{"formula": "In-Ga-Zn oxide (amorphous, 1:1:4 metal atomic ratio)", "case": "Zn atom (neighbours O at 1.88, 1.89 and 1.91 Å; nearest metal Zn at 2.87 Å; 2.3 Å from the defect) at an O vacancy holding one H (charge 0; as H on metal; the missing O was bonded to 1 Ga and 2 Zn; nearest metals Ga at 1.9 Å, Zn at 2.0 Å, Zn at 2.3 Å, In at 2.8 Å and Zn at 3.5 Å)", "xc": "r²SCAN", "remark": "not checked against measurements; a learned potential made the glass; it may ionize in a larger cell; the isotropic part lacks core polarization; this form is never the stable one in HSE06", "isotropic ⁶⁷Zn hyperfine coupling [MHz]": 15.6, "principal ⁶⁷Zn hyperfine value (smallest in size) [MHz]": 14.1, "principal ⁶⁷Zn hyperfine value (middle in size) [MHz]": 14.8, "principal ⁶⁷Zn hyperfine value (largest in size) [MHz]": 17.9}
{"formula": "amorphous oxide of In and Zn in the atomic ratio 1:3", "case": "Zn atom (neighbours O at 1.97, 2.02, 2.03 and 2.03 Å; nearest metal Zn at 2.69 Å; 2.05 Å from the defect) at an O vacancy holding one H (charge 0; as H on metal; the missing O was bonded to 4 Zn; nearest metals Zn at 1.9 Å, Zn at 2.1 Å, Zn at 2.1 Å, Zn at 2.7 Å and Zn at 3.3 Å)", "xc": "r²SCAN", "remark": "not checked against measurements; a learned potential made the glass; the structure isn't a minimum in HSE06; it may ionize in a larger cell; the isotropic part lacks core polarization; this form is never the stable one in HSE06", "isotropic ⁶⁷Zn hyperfine coupling [MHz]": 19.4, "principal ⁶⁷Zn hyperfine value (smallest in size) [MHz]": 18.7, "principal ⁶⁷Zn hyperfine value (middle in size) [MHz]": 19.0, "principal ⁶⁷Zn hyperfine value (largest in size) [MHz]": 20.5}
{"formula": "In-Ga-Zn oxide (amorphous, 1:3:6 metal atomic ratio)", "case": "Zn atom (neighbours O at 1.95, 1.98 and 2.08 Å; H at 1.76 Å; nearest metal Zn at 2.82 Å; 1.76 Å from the defect) at an O vacancy holding one H (charge 0; as H on metal; the missing O was bonded to 1 Ga and 3 Zn; nearest metals Zn at 1.8 Å, Zn at 2.0 Å, Ga at 2.2 Å, Zn at 2.5 Å and Zn at 3.2 Å)", "xc": "r²SCAN", "remark": "not checked against measurements; a learned potential made the glass; the isotropic part lacks core polarization; this form is never the stable one in HSE06", "isotropic ⁶⁷Zn hyperfine coupling [MHz]": 20.9, "principal ⁶⁷Zn hyperfine value (smallest in size) [MHz]": 18.9, "principal ⁶⁷Zn hyperfine value (middle in size) [MHz]": 19.5, "principal ⁶⁷Zn hyperfine value (largest in size) [MHz]": 24.4}
{"formula": "amorphous oxide of In and Zn in the atomic ratio 1:2", "case": "Zn atom (neighbours O at 1.93, 1.96 and 2.00 Å; nearest metal Zn at 2.86 Å; 1.95 Å from the defect) at an O vacancy with one H 3.9 Å away (charge 0; as H on metal; the missing O was bonded to 1 In and 3 Zn; the metals nearest to the vacant site are In at 1.9 Å, Zn at 1.9 Å, In at 2.4 Å, In at 2.6 Å and Zn at 3.2 Å)", "xc": "HSE06 on r2SCAN geometries", "remark": "not checked against measurements; a learned potential made the glass; it may ionize in a larger cell; the isotropic part lacks core polarization; this form is never the stable one in HSE06", "isotropic ⁶⁷Zn hyperfine coupling [MHz]": 207, "principal ⁶⁷Zn hyperfine value (smallest in size) [MHz]": 199, "principal ⁶⁷Zn hyperfine value (middle in size) [MHz]": 200, "principal ⁶⁷Zn hyperfine value (largest in size) [MHz]": 223}
{"formula": "amorphous oxide of Ga and Zn in the atomic ratio 1:1", "case": "Zn atom (neighbours O at 1.95, 1.98, 1.98 and 2.13 Å; nearest metal Zn at 2.66 Å; 4.02 Å from the defect) at an O vacancy holding one H (charge 0; as H on metal; the missing O was bonded to 1 Ga and 3 Zn; nearest metals Zn at 1.9 Å, Zn at 2.1 Å, Ga at 2.1 Å, Zn at 3.0 Å and Ga at 3.3 Å)", "xc": "HSE06 on r2SCAN geometries", "remark": "not checked against measurements; a learned potential made the glass; the structure isn't a minimum in HSE06; it may ionize in a larger cell; the isotropic part lacks core polarization; this form is never the stable one in HSE06", "isotropic ⁶⁷Zn hyperfine coupling [MHz]": 92.7, "principal ⁶⁷Zn hyperfine value (smallest in size) [MHz]": 88.9, "principal ⁶⁷Zn hyperfine value (middle in size) [MHz]": 90.5, "principal ⁶⁷Zn hyperfine value (largest in size) [MHz]": 98.8}
{"formula": "amorphous oxide of In and Zn in the atomic ratio 1:1", "case": "Zn atom (neighbours O at 1.93 and 1.95 Å; nearest metal Zn at 2.69 Å; 3.19 Å from the defect) with the most spin in its sphere at an O vacancy holding one H (charge 0; as H on metal; the missing O was bonded to 1 In and 2 Zn; nearest metals Zn at 1.8 Å, Zn at 1.9 Å, In at 2.7 Å, Zn at 3.2 Å and Zn at 3.7 Å)", "xc": "r²SCAN", "remark": "not checked against measurements; a learned potential made the glass; the isotropic part lacks core polarization; this form is never the stable one in HSE06", "isotropic ⁶⁷Zn hyperfine coupling [MHz]": 640, "principal ⁶⁷Zn hyperfine value (smallest in size) [MHz]": 629, "principal ⁶⁷Zn hyperfine value (middle in size) [MHz]": 629, "principal ⁶⁷Zn hyperfine value (largest in size) [MHz]": 661}
{"formula": "In-Ga-Zn oxide (amorphous, 2:1:3 metal atomic ratio)", "case": "Zn atom (neighbours O at 1.98, 1.98 and 2.00 Å; H at 1.62 Å; nearest metal Zn at 2.71 Å; 1.62 Å from the defect) at an O vacancy with one H 2.9 Å away (charge 0; as H on metal; the missing O was bonded to 3 In; the metals nearest to the vacant site are In at 2.1 Å, In at 2.5 Å, In at 2.6 Å, Ga at 2.7 Å and Ga at 3.1 Å)", "xc": "HSE06 on r2SCAN geometries", "remark": "not checked against measurements; a learned potential made the glass; the structure isn't a minimum in HSE06; it may ionize in a larger cell; the isotropic part lacks core polarization; this form is never the stable one in HSE06", "isotropic ⁶⁷Zn hyperfine coupling [MHz]": 10.1, "principal ⁶⁷Zn hyperfine value (smallest in size) [MHz]": 9.3, "principal ⁶⁷Zn hyperfine value (middle in size) [MHz]": 9.4, "principal ⁶⁷Zn hyperfine value (largest in size) [MHz]": 11.7}
{"formula": "In-Ga-Zn oxide (amorphous, 1:1:2 metal atomic ratio)", "case": "Zn atom (neighbours O at 1.90, 1.92 and 2.05 Å; nearest metal Zn at 2.88 Å; 2.09 Å from the defect) at an O vacancy with one H 4.0 Å away (charge 0; as H on metal; the missing O was bonded to 2 In and 2 Zn; the metals nearest to the vacant site are Ga at 1.8 Å, In at 2.0 Å, Zn at 2.1 Å, Zn at 2.8 Å and Zn at 3.3 Å)", "xc": "HSE06 on r2SCAN geometries", "remark": "not checked against measurements; a learned potential made the glass; the isotropic part lacks core polarization; this form is never the stable one in HSE06", "isotropic ⁶⁷Zn hyperfine coupling [MHz]": 31.8, "principal ⁶⁷Zn hyperfine value (smallest in size) [MHz]": 24.3, "principal ⁶⁷Zn hyperfine value (middle in size) [MHz]": 28.4, "principal ⁶⁷Zn hyperfine value (largest in size) [MHz]": 42.6}